First-principles data

crystal & space group & system & functional & result \\
\hline
Cs₆S₁₁ & P1, No. 1 & - & r²SCAN+rVV10 & ρ 3.37 g/cm³; energy above the convex hull of competing phases 38 meV per atom; cohesive energy 3.15 eV atom⁻¹ \\
Rb7GdO5 & P1 & interstitial O & DFT (r2SCAN) & binding energy of an extra oxygen atom to the host lattice 1.05 eV; excess volume of the cell with one added O atom over the pristine cell 8.8 Å3; change in the cell's net magnetic moment due to a single oxygen interstitial 0.00 μB \\